Computed values

When BaSrTiSnO6 in I-4 is calculated with PBEsol0 (remark: doubtful: it includes the strain energy of another functional's geometry), the mixing enthalpy with respect to I4/m Sr₂TiSnO₆ and I4/m Ba₂TiSnO₆ is 9.831 meV per atom.